First-principles data

Compound, Space group, System, Theory, Remark, Result
regular Si-O bond adjacent to the HfSiO₄/Si(001) interface, -, "0.1 Å into the Si from interface 1, the upper (001) face of Si against HfSiO4, total charge 0, reaction: Si-O + H2 → Si-H + H-O", HISS, one path at one site in one model; not checked against measurements, forward barrier 2.17 eV; reverse barrier 1.17 eV; reaction energy (final less initial state) 1.00 eV
monoclinic HfO₂, -, "Nb_Hf–Sc_Hf complex, charge -1, spin 1/2, about C1 symmetry, nucleus: O with 1 Nb at 2.04 Å and 2 Hf at 2.04 to 2.14 Å, 2.04 Å from the atom with the most spin", HSE06, -, principal ¹⁷O hyperfine value (smallest in size) -5.05 MHz; principal ¹⁷O hyperfine value (middle in size) 5.75 MHz; principal ¹⁷O hyperfine value (largest in size) 6.39 MHz; core-polarization part of the isotropic ¹⁷O hyperfine coupling 1.18 MHz
polar orthorhombic (Pca21) HfO2 with Sc on 6.25% of the cation sites and compensating vacancies on 1.56% of the O sites, -, "(001) film at +2% biaxial strain, one quasi-random Hf30Sc2O63 cell, uniform polarization reversal with the polar and spacer layers swapping roles", r²SCAN+rVV10, -, volume per cation site (at the transition state) 34.28 Å³; calculated band gap (at the transition state) 4.08 eV
Si-I, -, "Pt_Si–S_Si complex, charge +1, spin 1/2, about C1 symmetry, nucleus: Si with 4 Si at 2.35 to 2.37 Å, 5.92 Å from the atom with the most spin", HSE06, the isotropic part lacks core polarization, isotropic ²⁹Si hyperfine coupling a -22.5 MHz; axial ²⁹Si hyperfine coupling b (A∥ = a + 2b) -3.75 MHz
rutile GeO2, P42/mnm, "Mo on Ge's site, charge +1, spin 1/2, about D2h symmetry, nucleus: Ge with 6 O at 1.85 to 1.92 Å, 2.94 Å from the atom with the most spin, mean of 2 alike", PBEsol on HSE06 geometries, the isotropic part lacks core polarization, isotropic ⁷³Ge hyperfine coupling a -63.6 MHz; axial ⁷³Ge hyperfine coupling b (A∥ = a + 2b) -0.96 MHz
the gas-phase insertion AlH(CH3)2 + SiHCl → Al(SiH2Cl)(CH3)2, -, -, ωB97X-D3(BJ), -, reaction entropy at 298 K and 1 bar -156.5 J/(mol K); zero-point contribution to the reaction enthalpy 13.4 kJ/mol
isolated Bi adatom at the B-type step (triangular microfacet) on Au(111), -, -, PBEsol, the same calculation in r2SCAN+rVV10 missed its lab check on metal adatoms, "adsorption energy at the step's foot, from the free atom (negative if bound) -3.881 eV"
"4H-SiC(0001̄) with one H on each top C atom, after adsorbing 4.1 HF per nm²", -, 0.98 nm^2 surface supercell, r²SCAN+rVV10, "a rebuilt layer, which a real surface needn't reach; on the hexagonally stacked one of this polytype's two terraces", mean Bader charge (added F bonded to 1 Si) -0.87 e; mean F-Si bond length (added F bonded to 1 Si) 1.591 Å